First-principles data

At the PET-MAD (a learned potential, unrelaxed) level, the selenium interstitial at site 1 (5 Pt and 5 Si neighbours) in an amorphous Pt0.50Si0.50 contact layer on silicon (sample 3) shows a segregation energy relative to the bulk of 3.04 eV.
At the HSE06+SOC level, the tin interstitial at site 1 (4 Ti and 5 Si neighbours) in an amorphous Ti0.50Si0.50 contact layer on silicon (sample 23) shows a segregation energy relative to the bulk of -0.196 eV and a change in electron Schottky barrier height of -0.236 eV.
At the PET-MAD (a learned potential, unrelaxed) level, silicon contacted by amorphous Ti0.50Si0.50 (wide sample 5) with Se in place of Si at site 7 of plane 4 (4 neighboring Si atoms) shows a segregation energy relative to the bulk of -0.12 eV.
At the LDA (CP2K, on a learned potential's structure) level, the Σ17(410) boundary in molybdenum (second structure) decorated with one carbon atom in each of cavities 1 and 2 and one oxygen atom substituted on the tightly packed site shows an area-specific resistance (ASR) of 1.126 fΩ m².